Computed values

Formula	Space group	System	Method	Remark	Result
Ti silicate Ti-O scission by HF₂⁻ (Ti(OSiH₃)₂(OH)-OSiH₃ cluster, aqueous phase)	-	3 further explicit waters, etchant at 1 mol/L, a path on which the metal first binds the new group	LC-ωPBE-D3(BJ)/SMD//B3LYP-D4	this method missed its lab check; includes the metal's uptake of water; the metal may hold too few waters; forms with a further bridge, which can be much lower, were left out	Gibbs energy change ΔG for forming the prereaction complex from the separated reactants at 25 °C 20.1 kJ/mol; G(TS1) − G(separated reactants) for Ti–F bond formation with H transfer at 25 °C 32.1 kJ/mol; Gibbs free energy of the first intermediate (bond intact, new non-water ligand on the metal) relative to the separated reactants at 25 °C -15.0 kJ/mol; ΔG‡(TS2) with respect to the separated reactants for Ti–F bond formation at 25 °C 17.3 kJ/mol; free energy of intermediate 2, with the bond unbroken and a new non-aqua ligand on the metal centre, relative to the isolated reactants at 25 °C -36.4 kJ/mol; Gibbs free energy change at 25 °C from the isolated reactants to the third transition state (transfer of hydrogen) 1.8 kJ/mol
interstitial N in the subsurface region of the Si/Ti-terminated C54 TiSi₂(131) surface	-	axes a < b < c, the most weakly bound atom of an adsorbed layer of 5.4 N atoms/nm² (4 per cell), with the others left on the surface, most stable site up to 2.15 Å deep	rev-vdW-DF2	this method missed its lab check on pure metals; metastable, as a structure with a displaced host atom lies lower	E − E(N on surface) 0.90 eV
cubic yttria	Ia-3	interstitial Ni diffusion, path: the lowest for long-range travel, charge 0	r2SCAN	a rival form or path lies close; not checked against measurements	diffusion barrier at -1.5% volume change under isotropic (hydrostatic) strain 1.515 eV; diffusion barrier at +1.5% volume change under isotropic (hydrostatic) strain 1.629 eV; migration energy at -1% strain under uniaxial stress along [110], most favorable orientation 1.529 eV; migration energy at +1% strain under uniaxial stress along [110], most favorable orientation 1.562 eV
one Zr solute atom at a substitutional site 4.0 Å under the FM Ni(111) surface	-	-	rev-vdW-DF2	-	h_Zr above the clean-surface top atomic plane -3.93 angstrom; off-site displacement of Zr 0.08 angstrom; shortest d(Zr–Ni) 2.51 angstrom; q_Bader(Zr) 1.38 e; slab magnetic moment change -3.9 Bohr magnetons; maximum host-atom displacement 0.18 angstrom
HfO₂/SiO₂ (IL)/Si(110)	-	O vacancy (charge +2; 2.9 Å into the amorphous HfO2 from the SiO2/HfO2 interface nearest the channel's upper face; nearest its centre are O at 0.2 Å, Hf at 2.2 Å and Hf at 2.2 Å) in a stack	PBEsol on HSE06 geometries	atoms' shifts narrowly missed their lab check; one small model of the interface; atoms move off their sites; the defect has rebonded away from its first site	initial-state ΔBE(O 1s) due to the defect (single atom, 3rd highest ΔBE of 3 site types 3.5 Å from defect center) 0.18 eV; initial-state O 1s BE shift due to the defect for the atom with the 2nd highest of 3 distinct values 3.5 Å from its center 0.25 eV; defect-induced O 1s core-level binding energy shift (initial-state approximation, single atom at 3.5 Å from the defect centre, highest-valued of 3 groups there) 0.34 eV; defect-induced O 1s BE shift in the initial-state approximation (one atom, 3.7 Å from the defect center) 0.15 eV; defect-induced Hf 4f BE shift in the initial-state approximation (one atom, 3.8 Å from the defect center) 0.18 eV
a shorted capacitor of wurtzite Al0.67Sc0.33N (0001) between Pt(111) electrodes	-	8 cation planes thick, ordered alloy with zigzag chains of the rarer cation, fcc Pt strained to fit the film, abrupt single-domain model, with W in place of the metal of the electrode's first plane at its top interface, polarized toward the top interface	PBEsol with a finer k-mesh on r²SCAN+rVV10 geometries	the same calculation in HSE06 missed its lab check; an electrode reconstructed	electron barrier Φe at the interface with negative bound polarization charge 1.50 eV; Φn (P pointing toward the interface) 1.26 eV; hole Schottky barrier height with polarization pointing away from the interface 1.26 eV; φBp at the interface where P points from the film into the electrode 1.50 eV
a-In–Ga–Zn–O with cation ratio In:Ga:Zn = 1:3:6	-	Ga atom (neighbours O at 1.86, 1.89 and 1.91 Å; H at 2.09 Å; nearest metal Zn at 3.07 Å; 2.09 Å from the defect) with the most spin in its sphere at an O vacancy holding one H (charge 0; as H on metal; the missing O was bonded to 2 Ga and 2 Zn; nearest metals Ga at 1.8 Å, Ga at 2.1 Å, Zn at 2.5 Å, Zn at 2.9 Å and Zn at 2.9 Å)	r2SCAN	not checked against measurements; a learned potential made the glass; this method's Ga and In couplings were 30 to 70% too small in two measured radicals; the isotropic part lacks core polarization; this form is never the stable one in HSE06	Ga-69 isotropic HFCC 1480 MHz; ⁶⁹Ga principal hyperfine coupling (smallest in magnitude) 1427 MHz; ⁶⁹Ga hyperfine tensor eigenvalue of second-largest magnitude 1429 MHz; principal ⁶⁹Ga HFCC (largest in magnitude) 1585 MHz
HI on the Si-terminated tetragonal MoSi₂(112) surface at an initial I coverage of 5.6 atoms/nm²	-	1.24 nm² cell	RPBE//rev-vdW-DF2	the same calculation in rev-vdW-DF2 missed its lab check on clean surfaces; the surface itself rearranges; an adsorbed state may be short-lived; the search may have missed a lower arrangement of the layer	adsorption energy penalty vs. the clean surface (positive = weaker binding) 0.03 eV